r²SCAN gives orthorhombic NaH<sub>2</sub>PO<sub>4</sub>·H<sub>2</sub>O (Pna2<sub>1</sub>) a rigidity modulus of 17 GPa and an elastic modulus (E) of 44 GPa.

r²SCAN gives cubic GdScAu<sub>2</sub> (Fm-3m) a rigidity modulus of 15 GPa and an elastic modulus (E) of 42 GPa.

PBE predicts that tetragonal ErFeSi (P4/nmm) has a rigidity modulus of 61 GPa and an elastic modulus (E) of 153 GPa.

PBE predicts that orthorhombic Zr<sub>3</sub>TaNi<sub>2</sub> (Fmm2) has a rigidity modulus of 33 GPa and an elastic modulus (E) of 93 GPa.

r²SCAN predicts that ScNiSi (Pnma) has a rigidity modulus of 79 GPa and an elastic modulus (E) of 199 GPa.

r²SCAN gives orthorhombic Re<sub>5</sub>FeB<sub>2</sub> (Amm2) a rigidity modulus of 156.2 GPa and an elastic modulus (E) of 407 GPa.

PBE predicts that orthorhombic SrMgPd (Pnma) has a rigidity modulus of 20 GPa and an elastic modulus (E) of 52 GPa.

PBE gives hexagonal NaH (P6<sub>3</sub>/mmc) a rigidity modulus of 9.5 GPa and an elastic modulus (E) of 24 GPa.

r²SCAN gives orthorhombic CrHfS<sub>2</sub> (Cmcm) a rigidity modulus of 63 GPa and an elastic modulus (E) of 158 GPa.

r²SCAN predicts that MnP-type NiSi (Pnma) has a rigidity modulus of 92 GPa and an elastic modulus (E) of 236 GPa. Experiment gives NiSi (Pnma) a Young's modulus of 132 GPa (average for polycrystalline thin film).

r2SCAN+rVV10 predicts that orthorhombic HgIBr (P2<sub>1</sub>2<sub>1</sub>2<sub>1</sub>) has a rigidity modulus of 5 GPa and an elastic modulus (E) of 14 GPa.

PBE predicts that HoS (Fm-3m) has a rigidity modulus of 44 GPa and an elastic modulus (E) of 115 GPa.

r2SCAN+rVV10 predicts that Ag2AuI3 (Cmc21) has a rigidity modulus of 5 GPa and an elastic modulus (E) of 15 GPa.

PBE predicts that tetragonal BeB<sub>2</sub>C<sub>2</sub> (I-42d) has a rigidity modulus of 286 GPa and an elastic modulus (E) of 641 GPa.

PBE gives ThB6 (Pm-3m) (no spin) a rigidity modulus of 121 GPa and an elastic modulus (E) of 301 GPa.

r²SCAN predicts that orthorhombic Pt<sub>3</sub>B<sub>2</sub> (Pbcn) has a rigidity modulus of 35 GPa and an elastic modulus (E) of 100 GPa.

r²SCAN predicts that TiAsTe (Immm) has a rigidity modulus of 69.7 GPa and an elastic modulus (E) of 165 GPa.

r²SCAN gives monoclinic V<sub>4</sub>C<sub>3</sub> (C2/c) a rigidity modulus of 166 GPa and an elastic modulus (E) of 401 GPa.

r²SCAN gives EuNiGa4 (Cmcm) a rigidity modulus of 52.5 GPa and an elastic modulus (E) of 129 GPa.

r2SCAN+rVV10 gives tetragonal NeLaOBr (P4/nmm) a rigidity modulus of 13 GPa and an elastic modulus (E) of 33 GPa.

PBE predicts that monoclinic Pt<sub>5</sub>P<sub>2</sub> (C2/c) has a rigidity modulus of 34 GPa and an elastic modulus (E) of 95 GPa.

r²SCAN predicts that tetragonal Ta<sub>4</sub>W<sub>3</sub>Ge (I4/mcm) has a rigidity modulus of 109 GPa and an elastic modulus (E) of 284 GPa.

r²SCAN gives orthorhombic SrCaGe (Pnma) a rigidity modulus of 24.5 GPa and an elastic modulus (E) of 60 GPa.

r²SCAN predicts that tetragonal EuTa<sub>2</sub>Os<sub>4</sub>Si<sub>2</sub> (I4/mmm) has a rigidity modulus of 101 GPa and an elastic modulus (E) of 255 GPa.

PBE gives orthorhombic YRuB<sub>3</sub> (Cmcm) (no spin) a rigidity modulus of 112 GPa and an elastic modulus (E) of 263 GPa.

PBE predicts that ErCo2B2 (erbium cobalt boride) (Fddd) has a rigidity modulus of 54.3 GPa and an elastic modulus (E) of 148 GPa.

r2SCAN+rVV10 gives Ti5Te4 (I4/m) a rigidity modulus of 27 GPa and an elastic modulus (E) of 70 GPa.

r²SCAN gives tetragonal Pt<sub>2</sub>CuGa (I4/mmm) a rigidity modulus of 67.7 GPa and an elastic modulus (E) of 184 GPa.

r²SCAN gives cubic Nb<sub>3</sub>B (Pm-3n) a rigidity modulus of 59 GPa and an elastic modulus (E) of 160 GPa.

r²SCAN predicts that orthorhombic Ti<sub>3</sub>BN (Cmcm) has a rigidity modulus of 148 GPa and an elastic modulus (E) of 358 GPa.

r²SCAN gives Hf3Ru2Pt7 (P4/mmm) a rigidity modulus of 124 GPa and an elastic modulus (E) of 320 GPa.

r²SCAN predicts that cubic Hf<sub>2</sub>MoIn (Fm-3m) has a rigidity modulus of 43 GPa and an elastic modulus (E) of 118 GPa.